Computed values

crystal  case  theory  remark  log₁₀ of the equilibrium fractional surface coverage of the undissociated molecule at 250 °C, reactions excluded
bare W(110)  (cyclopentadienyl)tris(dimethylamido)hafnium adsorbed on a full inhibitor layer of HCOOH (bound by HCOOH → CHO2* + ½ H2; 7.4 per nm²), 1.48 nm² cell, gas at 10 Pa  transition-state theory on rev-vdW-DF2//r²SCAN+rVV10  not checked against measurements; with estimated vibrations  -12.5
amorphous Si3N4 with 4.3 NH2 and 4.3 NH per nm²  pyridine adsorbed, 1.16 nm² cell, gas at 10 Pa  transition-state theory on ωB97M-V//r²SCAN+rVV10  not checked against measurements; one patch of a glass that a learned potential made; the slab has a lower form  -6.8
amorphous SiO2 with 4.1×10¹⁴ OH/cm²  isopropoxodimethylaluminium adsorbed on a full inhibitor layer of acetic acid (bound by AcOH + OH* → C2H3O2* + H2O; 3.4 per nm²), less one molecule per cell,, at a gas pressure of 10 Pa, in a 1.45 nm² simulation cell  transition-state theory on ωB97M-V//r²SCAN+rVV10  not checked against measurements; one patch of a glass that a learned potential made; the slab has a lower form; with estimated vibrations  -2.6
Cu(111) (clean surface)  Hf(NO3)4 adsorbed on a full inhibitor layer of acetic acid (bound by AcOH → C2H3O2* + ½ H2; 6.7 per nm²), at a gas pressure of 10 Pa, in a 1.48 nm² simulation cell  transition-state theory on optB88-vdW//r²SCAN+rVV10  not checked against measurements; the adsorbed precursor has a lower state, perhaps behind a barrier; with estimated vibrations  -7.1
bare TiN(100)  Si2Cl6 adsorbed, 1.16 nm² cell, gas at 10 Pa  transition-state theory on r²SCAN+rVV10  not checked against measurements; the adsorbed molecule has a nearly broken bond  0.0
amorphous HfO2 with 6.7×10¹⁴ OH/cm²  HfCl4 adsorbed on a full inhibitor layer of butylphosphonic acid (bound by BuPO3H2 + OH* → PC4H10O3* + H2O; 3.3 per nm²), at a gas pressure of 10 Pa, in a 1.19 nm² simulation cell  transition-state theory on optB88-vdW//r²SCAN+rVV10  not checked against measurements; it binds more strongly between the inhibitors; one patch of a glass that a learned potential made; rates may be too high at low temperature; with estimated vibrations  -1.9
Ru(0001) (clean surface)  tetrakis(dimethylamido)hafnium adsorbed on a full inhibitor layer of 1-hexyne (bound by BuCCH → C6H9* + ½ H2; 6.3 per nm²), at a gas pressure of 10 Pa, in a 1.57 nm² simulation cell  transition-state theory on rev-vdW-DF2//r²SCAN+rVV10  not checked against measurements; with estimated vibrations  -11.0
Mo(110) (clean surface)  (cyclopentadienyl)tris(dimethylamido)hafnium adsorbed, at a gas pressure of 10 Pa, in a 1.12 nm² simulation cell  transition-state theory on optB88-vdW//r²SCAN+rVV10  not checked against measurements  0.0
amorphous Al2O3 with 7.2×10¹⁴ OH/cm²  Mo(CO)6 adsorbed on a full inhibitor layer of (dimethylamino)trimethylsilane (bound by SiMe3(NMe2) + H* → SiC3H9* + C2H7N; 2.7 per nm²), at a gas pressure of 10 Pa, in a 1.11 nm² simulation cell  transition-state theory on optB88-vdW//r²SCAN+rVV10  not checked against measurements; one patch of a glass that a learned potential made; the slab has a lower form; with estimated vibrations  -5.4